DFT results

Task: estimate the PET-MAD-S 1.6 (machine-learned potential) result for a neutral Rh-on-Pt antisite (Rh(Pt)) in orthorhombic Al3 Pt1 Rh1 Ru1 (space group Amm2) (relative to the pure elements, supercell of 24 atoms).
Answer: formation energy 0.0 eV

Task: estimate the r2SCAN+rVV10 result for a neutral Mn vacancy defect (Vac(Mn)) (site 2 of 2) in tetragonal Mn1 Na2 Se4 Si1 (space group P-4) (relative to the pure elements, supercell of 32 atoms) (remark: doubtful: it includes the strain energy of another functional's geometry).
Answer: formation energy 3.1 eV

Task: estimate the PET-MAD-S 1.6 (machine-learned potential) result for a neutral C interstitial in GeSi7C7Sn (space group Pmm2) (32-atom cell, from the pure elements).
Answer: formation energy 2.6 eV

Q: What does DFT (PBEsol) give for a neutral Zn-on-Sb antisite (Zn(Sb)) (5-fold site) in tetragonal Sb3 Ti2 Zn1 (space group P-4m2) (relative to the pure elements, supercell of 24 atoms)?
A: The formation energy is 1.7 eV.